First-principles data

compound & symmetry & system & method & result \\
\hline
Ni$_6$Rh$_3$Ta$_2$V & No. 12 & - & r2SCAN & calculated band gap 0.00 eV \\
NiAuAgIn2 & P3m1 & (11-20) surface, 8.8 Å film & MACE-MPA-0 (machine-learned potential) & surface energy 0.68 J/m² \\